Within DFT (PBEsol), monoclinic Ti$_{4}$CN$_{3}$(010) [C2/m, #12] (thickness t = 6.0 Å) is found to have a surface energy of 3.26 J/m².
The (110) face of tetragonal MoFePt$_{2}$ intermetallic [P4/mmm, #123] (thickness t = 7.7 Å) was studied in DFT (PBEsol), where its surface energy equals 2.72 J/m².
The (111) face of cubic Tl$_{2}$SnCl$_{6}$ (thallium hexachlorostannate) [Fm-3m, #225] (thickness t = 5.9 Å) was studied in DFT (LDA), where its surface energy equals 0.14 J/m².
monoclinic PtGeO$_{3}$(010) [Cc, #9] (thickness t = 5.9 Å) was studied in MACE-MPA-0 (machine-learned potential), where its surface energy equals 1.13 J/m².
orthorhombic Ga$_{2}$Al$_{3}$P$_{2}$As$_{3}$(100) [Imm2, #44] (thickness t = 7.9 Å) was studied in TPSS (remark: doubtful: it includes the strain energy of another functional's geometry), where its surface energy equals 0.72 J/m².
Within PET-OMat-S (machine-learned potential), orthorhombic Ge$_{2}$N$_{2}$O(110) [Cmc2$_{1}$, #36] (thickness t = 4.9 Å) is found to have a surface energy of 1.26 J/m².
Within DFT (PBEsol), orthorhombic cesium gold oxide CsAuO(100) [Cmcm, #63] (thickness t = 11.6 Å) is found to have a surface energy of 0.22 J/m².
The (11-20) surface of MgAl2N2 [R-3m] (9.1 Å film) was studied in DFT (LDA) (remark: doubtful: it includes the strain energy of another functional's geometry), where its surface energy equals 2.07 J/m².